First-principles data

O at the Σ9 symmetric tilt GB in fcc Ir with boundary plane (114) and tilt axis [11̄0], 0.8 solute atoms per nm² / GGA-PBEsol (remark: the same calculation in r2SCAN missed its lab check; a lower structure may exist) / E_seg at the most stable site (reference: most stable site in bulk Ir, negative = bound): -1.55 eV